Computed values

Cu in Fm$\bar{3}$m, W_Cu at the ISF on the (111) plane | r2SCAN (remark: this method missed its lab check) | Δγ per 1% of sites (dilute random solution estimate): 2.6 mJ/m²
Rh in Fm$\bar{3}$m, Ta substituting for Rh at the (111) coherent twin boundary | r2SCAN (remark: this method missed its lab check) | Δγ per 1% of sites (dilute random solution estimate): -8.4 mJ/m²